First-principles data

r²SCAN gives the Pd-Cu-In compound Pd₄Cu₃In₂ [C2/m, no. 12] a density of states within about 0.4 eV of the Fermi level of 0.343 states/eV per atom, a shear modulus (Hill average) of 31.91 GPa, a Young's modulus (Hill average) of 89.41 GPa, a Poisson's ratio (Hill average) of 0.401, a longitudinal speed of sound in a polycrystal of 4.296 km/s and a transverse speed of sound in a polycrystal of 1.746 km/s.
r2SCAN+SOC gives a Te-on-P substitution (Te_P) in MoPAs [C2/m, no. 12] (1 in 12) a density of states within about 0.4 eV of the Fermi level of 0.317 states/eV per atom.
GGA-PBEsol gives C15 TaCr₂ a density of states within about 0.4 eV of the Fermi level of 1.050 states/eV per atom.
GGA-PBEsol predicts that a Zr-on-Tm substitution (Zr_Tm) in Tm-Ir compound TmIr₂ [Fd3̄m, no. 227] (1 in 8) has a density of states within about 0.4 eV of the Fermi level of 2.639 states/eV per atom, a spin polarisation near the Fermi level of -71.60 %, a net spin moment of the cell of 11.04 μB and a largest spin moment on one atom of 1.446 μB.
r2SCAN+rVV10 predicts that ScGeSbSe₄ [R3m, no. 160] has a density of states within about 0.4 eV of the Fermi level of 0.111 states/eV per atom.
r2SCAN+rVV10 predicts that In substituting for Pt (next to 5 Se and 1 Te) in Pt2Se3Te [C2/m] (1 in 12) has a density of states within about 0.4 eV of the Fermi level of 0.197 states/eV per atom.
r2SCAN+SOC predicts that a neutral Zr-on-Pt antisite (site 2 of 4) in ZrTi3Pt4Si4 [Pm] (24-atom cell) has a density of states within about 0.4 eV of the Fermi level of 0.484 states/eV per atom.
DFT-LDA gives the (101̄0) facet of Mg₂NiSi (magnesium nickel silicide) [P6₃/mmc, no. 194] (10.6 Å film) a density of states within about 0.4 eV of the Fermi level of 0.375 states/eV per atom.
HSE12s+SOC predicts that As substituting for Ta (14-fold site) in Ta2Se [P4/nmm] (1 in 16) has a density of states within about 0.4 eV of the Fermi level of 0.432 states/eV per atom.
mBEEF predicts that InSb-IV [Cmcm, no. 63] (remark: doubtful) has a density of states within about 0.4 eV of the Fermi level of 0.352 states/eV per atom.
GGA-PBEsol predicts that a Mn-on-Ti substitution (Mn_Ti) in Ti-Pd compound Ti₂Pd₅ [P1̄, no. 2] (1 in 8) has a density of states within about 0.4 eV of the Fermi level of 0.717 states/eV per atom, a spin polarisation near the Fermi level of -3.41 %, a net spin moment of the cell of 3.395 μB and a largest spin moment on one atom of 3.687 μB.
LAK predicts that Zr₃VMo₂Ge₄ (zirconium vanadium molybdenum germanide) [Amm2, no. 38] has a density of states within about 0.4 eV of the Fermi level of 0.506 states/eV per atom.
GGA-PBEsol predicts that the Cr-Co-Ir compound Cr₂Co₅Ir [I4/mmm, no. 139] (remark: doubtful) has a density of states within about 0.4 eV of the Fermi level of 1.179 states/eV per atom, a spin polarisation near the Fermi level of -35.61 %, a shear modulus (Hill average) of 172.4 GPa, a Young's modulus (Hill average) of 412.9 GPa, a highest zone-centre vibration of the computed cell of 299.0 cm⁻¹ and a largest spin moment on one atom of 1.453 μB.
AM05 predicts that a Zn-on-Mg substitution (Zn_Mg) in Ca-Mg-Pt-Al compound Ca₂MgPt₄Al₃ [P4̄m2, no. 115] (1 in 4) has a density of states within about 0.4 eV of the Fermi level of 0.442 states/eV per atom.
HSE gives a Pd-on-Cu substitution (Pd_Cu) in Cu₂GeTe₃ [Cm, no. 8] (1 in 10) a density of states within about 0.4 eV of the Fermi level of 0.187 states/eV per atom.
BEEF-vdW gives Sc3Ir2NiSn3 [P31m] a density of states within about 0.4 eV of the Fermi level of 0.374 states/eV per atom.
rev-vdW-DF2 gives a neutral Sr vacancy (V_Sr) in Sr-Mg-Ag-Al compound SrMgAgAl₂ [Imm2, no. 44] (25-atom cell) a density of states within about 0.4 eV of the Fermi level of 0.493 states/eV per atom.
r²SCAN predicts that a neutral C vacancy (V_C) (site 2 of 2) in Hf₇C₃ (hafnium carbide) [R3̄m, no. 166] (30-atom cell) has a density of states within about 0.4 eV of the Fermi level of 0.596 states/eV per atom.
r2SCAN+SOC predicts that a Cd-on-Mg substitution (Cd_Mg) (4-fold site) in Mg₉Si₅ (magnesium silicide) [P6₃/m, no. 176] (1 in 18) has a density of states within about 0.4 eV of the Fermi level of 0.069 states/eV per atom.
HSE06+D3(BJ) predicts that HfNbPtS₆ (hafnium niobium platinum sulfide) [P3m1, no. 156] has a density of states within about 0.4 eV of the Fermi level of 0.191 states/eV per atom.
GGA-PBEsol predicts that a W-on-Ta substitution (W_Ta) in Mg-Ta-Rh compound MgTaRh₂ [P4/mmm, no. 123] (1 in 8) has a density of states within about 0.4 eV of the Fermi level of 0.560 states/eV per atom.
vdW-DF-C09 predicts that a neutral N interstitial in Ta2CN [P-6m2] (32-atom cell) has a density of states within about 0.4 eV of the Fermi level of 0.311 states/eV per atom.
WC predicts that a Cd-on-Ag substitution (Cd_Ag) in Ag-Zn compound Ag₂Zn₇ [P3̄1m, no. 162] (1 in 6) has a density of states within about 0.4 eV of the Fermi level of 0.322 states/eV per atom.
LDA (VWN) gives S substituting for C in TiNb3CN3 [Pm-3m] (1 in 4) a density of states within about 0.4 eV of the Fermi level of 0.424 states/eV per atom.